DFT results

r²SCAN predicts that the potassium niobium oxide K$_{2}$Nb$_{5}$O$_{9}$ [P4/mmm] has a bulk elastic modulus of 197 GPa.